Simulation summary

With r2SCAN+rVV10, we obtain for the reaction Si-O + NH3 → Si-NH2 + H-O of one molecule with one Si-O bond in SiOₓ (amorphous, x = 1.5, cell formula Si44O66) (averaged over 3 representative bonds) (remark: this method missed its lab check on reaction energies; the glass is a bond-switching model) an energy of the product minus that of the free molecule plus the empty glass of 1.13 eV.
With rev-vdW-DF2, we obtain for the reaction Al(Me-amd)Cl* → Al(Me-amd)* + Cl* on Al/Cu-terminated θ-CuAl2(101) (Me-amd: N,N'-dimethylacetamidinate) (remark: this method puts whole depositions too far uphill) an energy change of the surface reaction, each species adsorbed on its own of 0.11 eV.
With r2SCAN+rVV10//rev-vdW-DF2, we obtain for the formation of Ta(CH3O)2(NH2)* and CH3OH* from Ta(CH3O)3(NH2)* and H* on the nitrogen-terminated (10-11) facet of ε-TaN (remark: this method puts whole depositions too far uphill) an energy change of the surface reaction, each species adsorbed on its own of 1.64 eV.
With r2SCAN+rVV10, we obtain for the reaction Sn-O + NH3 → Sn-NH2 + H-O of one molecule with one Sn-O bond in amorphous ZnSnO3 (mean over 3 typical bonds) (remark: this method missed its lab check on reaction energies; a learned potential made the glass; the search is unsure in glasses with a metal; at some sites the attacked bond doesn't fully break; at some sites the energy may include a settling of the glass; at some sites it includes a lasting rearrangement of the glass) an energy of the product minus that of the free molecule plus the empty glass of 1.46 eV.
Calculations on the reaction CHCHCHC* → CCHCHC* + H* on Rh(100) with rev-vdW-DF2 (remark: not checked against measurements) yield an energy change of the surface reaction, each species adsorbed on its own of -0.41 eV.
Calculations on HCOOH* → HCOO* + H* on Mo(110) precovered with 1.7 (CH3)3CN/nm² (supercell area of 1.75 nm²) with rev-vdW-DF2 (remark: not checked against measurements) yield an energy change of the surface reaction, each species adsorbed on its own of -1.28 eV.
With HSE06-D3(BJ)//r2SCAN+rVV10, we obtain for the ligand transfer F* + SiCl4 → Cl* + SiFCl3, which hands Cl to a top Zr atom (originally bonded to 5 F and 3 O; already with 1 Cl in place of as many F) on fluorinated (-111)-oriented slab of monoclinic ZrO2 with 18.0 × 10¹⁴ fluorine atoms per cm² (1.33 nm² supercell) (remark: not checked against measurements; the product has a lower form; the starting surface has a lower form; the surface is metastable, as it has a lower form) a net reaction energy including product desorption, relative to the separated reactants of 1.00 eV and a reaction energy of the product desorption step of 0.99 eV.
Calculations on the reaction C2H2* → 2 CH* on Sc/Si-terminated ScSi(010) (axes c < a < b) with rev-vdW-DF2 (remark: not checked against measurements) yield an energy change of the surface reaction, each species adsorbed on its own of 0.28 eV.
Calculations on Si(CH3)3(OC(CH3)(CHC(CH3)(O)))* → Si(CH3)2(OC(CH3)(CHC(CH3)(O)))* + CH3* on the Ni(111) surface with r2SCAN+rVV10//rev-vdW-DF2 (remark: not checked against measurements) yield an energy change of the surface reaction, each species adsorbed on its own of -0.28 eV.
With r2SCAN+rVV10, we obtain for the reaction O-InEt2* + O3 → O-InEt(OOOEt)* (oxidant's insertion; following O-H* + InEt3 → O-InEt2* + C2H6; the grafted In is bonded to one O and one OH of the surface) on α-cristobalite SiO2(101) with 4.9 single Si-OH groups per nm² (1.63 nm² supercell) (remark: not checked against measurements) a reaction energy relative to the separated reactants of -3.22 eV and a ΔE_rxn from the separated reactants to the product, at the most favourable site found of -3.42 eV.
With r2SCAN+rVV10//rev-vdW-DF2, we obtain for HfH(NH2)Cl* → HfHCl* + NH2* on Hf/N-terminated HfN(100) (remark: this method puts whole depositions too far uphill) an energy change of the surface reaction, each species adsorbed on its own of 0.79 eV.
Calculations on the reaction GeCl4(g) + H* → GeCl3* + HCl(g) (exchange with a surface group; the two bonds swap partners) at a surface Ge atom on hydrogen-passivated germanium (111) surface (1.25 nm² supercell) with HSE06-D3(BJ)//r2SCAN+rVV10 (remark: not checked against measurements) yield an overall reaction energy, from separated reactants to separated products of -0.67 eV.